Calculations on a B–N defect pair (B$_{Si}$–N$_{Si}$) in Si (silicon) (q = 0, C3v) with r²SCAN yield a ⟨d(N–Si)⟩ (defect N, 3 neighbors, 64-site cell, 1 k-point) of 1.853 Å, a ⟨d(B–Si)⟩ (defect B, 3 neighbors, 64-site cell, 1 k-point) of 2.037 Å and a net integrated spin magnetization of 0 μ_B.